Calculated properties

Q: What does DFT (r2SCAN) give for a (101) slab of GaPd2As (Pmn2_1)?
A: The surface energy σ is 0.92 J/m2.

Task: estimate the DFT (r2SCAN) result for Ti4Fe4La8SiAs3N12 (Pm) (remark: the magnetic order is undecided).
Answer: magnetization M 0.03 μ_B/atom

Task: estimate the DFT (r2SCAN) result for RhSr3O5 (P4/mbm).
Answer: ρ_calc 5.64 g cm⁻³, energy relative to competing phases 22 meV atom⁻¹, cohesive energy 5.16 eV/atom and electronic density of states at the Fermi level N(EF) 0.31 per eV per atom

Q: What does DFT (r2SCAN) give for Be4MgCaP4 (I-4m2)?
A: The cell volume per atom is 15.9 Å³ per atom.

Task: estimate the DFT (r2SCAN) result for ordered Sn0.5Ge0.5As (I-42d).
Answer: cell volume per atom 25.6 Å³ per atom

Task: estimate the DFT (r2SCAN) result for Pt2RhCo3 (R32).
Answer: ρ_calc 14.15 g cm⁻³, energy relative to competing phases 55 meV atom⁻¹, cohesive energy 5.22 eV/atom and electronic density of states at the Fermi level N(EF) 0.80 per eV per atom

Task: estimate the r2SCAN with spin-orbit coupling, self-consistent result for tetragonal cobalt(II) selenide (P4/nmm).
Answer: K (self-consistent r2SCAN+SOC) 1.12 MJ/m³ and MAE per magnetic atom (r2SCAN, self-consistent) 0.259 meV

Task: estimate the DFT (r2SCAN) result for Mo3VLi2N6 (P6_3/mcm).
Answer: formation energy per atom -0.95 eV/atom

Task: estimate the DFT (r2SCAN) result for Mn2CsSbBr2 (Pnma).
Answer: formation energy per atom -1.01 eV/atom

Task: estimate the DFT (r2SCAN) result for Hf3YN3 (Pnnm).
Answer: cell volume per atom 14.0 Å³ per atom

Q: What does DFT (r2SCAN) give for Ag3Hf2B3 (P-3m1)?
A: The ρ_calc is 10.76 g cm⁻³, the energy relative to competing phases is 47 meV atom⁻¹, the cohesive energy is 5.56 eV/atom and the electronic density of states at the Fermi level N(EF) is 0.21 per eV per atom.

Task: estimate the DFT (r2SCAN) result for Zn3Fe2SiS8 (Aem2).
Answer: compression modulus 46 GPa

Q: What does r2SCAN+U give for Cu2O(SO4) (C2/c)?
A: The ρ_calc is 4.60 g cm⁻³.
In experiments on Cu2O(SO4) (dolerophanite, C2/m), the density is 4.16 g/cm³ (single crystal, calculated from X-ray cell).

Q: What does DFT (r2SCAN) give for a (101) slab of SnPO3Cl3 (P-1)?
A: The surface energy σ is 0.11 J/m2.

Q: What does r2SCAN+rVV10 give for ScFe2SbS5 (P2_1/m)?
A: The maximum local magnetic moment is 3.08 Bohr magnetons, the net magnetization is 0.00 T and the absolute value of the spin polarization at EF is 0.00 %.

Task: estimate the r2SCAN+rVV10 result for Al2MgSe4 (P2).
Answer: cell volume per atom 23.4 Å³ per atom

Task: estimate the DFT (r2SCAN) result for Hf2CdSrO6 (P4_2/nmc).
Answer: compression modulus 184 GPa

Q: What does DFT (r2SCAN) give for Mn2YCaO6 (Pmc2_1)?
A: The formation energy per atom is -2.85 eV/atom.

Q: What does DFT (r2SCAN) give for CuBS2 (Pmc2_1)?
A: The compression modulus is 120 GPa.

Q: What does r2SCAN+U give for NaCoC2O6 (R-3)?
A: The cell volume per atom is 9.7 Å³ per atom.

Q: What does DFT (r2SCAN) give for MnAu2Sn3 (P-4m2)?
A: The maximum local magnetic moment is 4.37 Bohr magnetons, the net magnetization is 0.38 T, the absolute value of the spin polarization at EF is 1 % and the energy of the lowest non-ferromagnetic order relative to the ferromagnetic state is 25 meV per magnetic atom.

Q: What does DFT (r2SCAN) give for Y2AgCuO4 (P-1)?
A: The cell volume per atom is 15.1 Å³ per atom.

Q: What does DFT (r2SCAN) give for Zn2Fe5V3 (R-3m)?
A: The magnetization M is 0.79 μ_B/atom.

Q: What does DFT (r2SCAN) give for AgZr2Si (P-1)?
A: The cell volume per atom is 19.0 Å³ per atom.